[HSE06+BSE] TiGeSi2O8 (Immm), +1.6% biaxial strain in the (001) plane, other dimensions held: exciton binding energy (lowest direct state) = 0.619 eV, refractive index at λ = 589 nm from the Bethe–Salpeter equation = 2.113
[HSE06+BSE] MgSnF6 (Fm-3m): exciton binding energy (lowest direct state) = 2.642 eV, energy of the first bright exciton = 5.600 eV, refractive index at λ = 589 nm from the Bethe–Salpeter equation = 1.431
[HSE06+BSE] ordered Hf0.5Zr0.5O2 (I-4m2, no. 119), (001) biaxial strain, ε = -0.75%: exciton binding energy (lowest direct state) = 0.601 eV, energy of the first bright exciton = 5.421 eV, refractive index at λ = 589 nm from the Bethe–Salpeter equation = 2.111
[HSE06+BSE] CsCaCO3F (P-6m2): exciton binding energy (lowest direct state) = 1.855 eV, refractive index at λ = 589 nm from the Bethe–Salpeter equation = 1.726
[HSE06+BSE] ordered K0.5Rb1.5PtH2 (P-4m2, no. 115), uniaxial [100] strain of -2.4%, laterally clamped: exciton binding energy (lowest direct state) = 1.308 eV, energy of the first bright exciton = 1.832 eV
[HSE06+BSE] KLu2NbO6 (R3) (remark: doubtful): exciton binding energy (lowest direct state) = 1.166 eV, energy of the first bright exciton = 4.431 eV, refractive index at λ = 589 nm from the Bethe–Salpeter equation = 2.106
[HSE06+BSE] CuPF6 (Fm-3m): exciton binding energy (lowest direct state) = 2.192 eV
[G0W0+BSE] LiBGeO4 (I-4): exciton binding energy (lowest direct state) = 1.091 eV, energy of the first bright exciton = 7.767 eV, refractive index at λ = 589 nm from the Bethe–Salpeter equation = 1.671 [measured: refractive index 1.6914 (at 589 nm, greatest principal value)]
[G0W0+BSE] Ca2PN3 (Cmc21): exciton binding energy (lowest direct state) = 0.570 eV, refractive index at λ = 589 nm from the Bethe–Salpeter equation = 2.165
[HSE06+BSE] NaGeO6I (P312, no. 149): exciton binding energy (lowest direct state) = 1.490 eV, energy of the first bright exciton = 4.143 eV, refractive index at λ = 589 nm from the Bethe–Salpeter equation = 1.870
[G0W0+BSE] CuBC4N4 (P-43m, no. 215), (001) biaxial strain, ε_∥ = -2.4%, ε_⊥ = 0: exciton binding energy (lowest direct state) = 1.509 eV, energy of the first bright exciton = 3.928 eV, refractive index at λ = 589 nm from the Bethe–Salpeter equation = 1.942
[HSE06+BSE] ordered K0.5Na0.5F (R-3m, no. 166): exciton binding energy (lowest direct state) = 2.262 eV, energy of the first bright exciton = 3.360 eV, refractive index at λ = 589 nm from the Bethe–Salpeter equation = 1.459